Compound; Space group; Case; Functional; Remark; Result
Cu₂NCl; C2; (100) slab, 7.1 Å film; DFT (PBEsol); -; density of electronic states g(E) within roughly 0.2 eV on either side of the Fermi level 0.444 states/eV per atom
WTiC₂; R3̄m; (112̄0) slab, 9.1 Å film; DFT (PBEsol); -; density of electronic states g(E) within roughly 0.2 eV on either side of the Fermi level 0.368 states/eV per atom
C14 Mg₂Y; P6₃/mmc; (101̄0) slab, 10.4 Å film; DFT (PBEsol); -; density of electronic states g(E) within roughly 0.2 eV on either side of the Fermi level 1.185 states/eV per atom
rhodium monosilicide (RhSi); P2₁/c; (001) slab, 5.1 Å film; MS2; -; density of electronic states g(E) within roughly 0.2 eV on either side of the Fermi level 0.404 states/eV per atom
titanium monosilicide (TiSi); -; (010)-oriented film, about 10 Å thick, with Zr for the outermost Ti; DFT (PBE); -; density of electronic states g(E) within roughly 0.2 eV on either side of the Fermi level 0.663 states/eV per atom
Ru₂CoCuAl₂; Cmmm; (100) slab, 8.2 Å film; r2SCAN meta-GGA; -; "density of electronic states g(E) within roughly 0.2 eV on either side of the Fermi level 0.814 states/eV per atom; spin polarization P close to the Fermi level -44.80 %; highest spin moment of any atom 1.824 Bohr magnetons"
kagome iron monogermanide; -; (101̄0) slab, 10.0 Å film; DFT (PBE); -; "density of electronic states g(E) within roughly 0.2 eV on either side of the Fermi level 0.621 states/eV per atom; spin polarization P close to the Fermi level -27.77 %; highest spin moment of any atom 2.092 Bohr magnetons"
Ag; -; (111) film, about 9 Å thick, with Pd for the outermost Ag; WC; -; density of electronic states g(E) within roughly 0.2 eV on either side of the Fermi level 0.541 states/eV per atom
VNi2; -; (001) film, about 8 Å thick, with Ag for the outermost Ni; DFT-LDA; -; density of electronic states g(E) within roughly 0.2 eV on either side of the Fermi level 0.864 states/eV per atom
ordered Ta₀.₅Nb₀.₅P; P6̄m2; (112̄0) slab, 10.0 Å film; r2SCAN meta-GGA; -; density of electronic states g(E) within roughly 0.2 eV on either side of the Fermi level 0.433 states/eV per atom
PtNiGeSi; P2₁; -; AM05; -; density of electronic states g(E) within roughly 0.2 eV on either side of the Fermi level 0.410 states/eV per atom
IrCu5; C2/m; -; r2SCAN meta-GGA; -; density of electronic states g(E) within roughly 0.2 eV on either side of the Fermi level 0.538 states/eV per atom
Ta₅NbN₆; P6̄2m; (101̄0) slab, 9.0 Å film; DFT (PBEsol); -; density of electronic states g(E) within roughly 0.2 eV on either side of the Fermi level 0.452 states/eV per atom
ruthenium metal (Ru); -; (0001)-oriented film, about 11 Å thick, with Pt for the outermost Ru; LDA (VWN); -; density of electronic states g(E) within roughly 0.2 eV on either side of the Fermi level 0.858 states/eV per atom
AuAg3; R-3m; (11-20) surface, 8.8 Å film; DFT (PBE); doubtful: the k-mesh, or the interpolation on it, may be too coarse; density of electronic states g(E) within roughly 0.2 eV on either side of the Fermi level 0.275 states/eV per atom
Si₂CGe; P4̄m2; -; DFT (PBEsol); -; density of electronic states g(E) within roughly 0.2 eV on either side of the Fermi level 0.122 states/eV per atom